First-principles data

CeCo₄B₄ (P4₂/nmc, No. 137) was studied in DFT (r2SCAN), where its bulk resistivity times mean free path along the axis where the product is largest equals 38.0 ×10⁻¹⁶ Ω m².
Within DFT (r2SCAN), ScTi₂Al₅ (I4/mmm, No. 139) is found to have a bulk resistivity times mean free path along the axis where the product is largest of 20.0 ×10⁻¹⁶ Ω m².
Within r2SCAN+rVV10, Yb₈Ge₃Sb₅ (I4/mmm, No. 139) is found to have a bulk resistivity times mean free path along the axis where the product is largest of 88.8 ×10⁻¹⁶ Ω m² and a degree of spin polarization of the current of 30 %.
La₂IrAgGa (P2₁/m, No. 11) was studied in DFT (r2SCAN), where its bulk resistivity times mean free path along the axis where the product is largest equals 29.0 ×10⁻¹⁶ Ω m².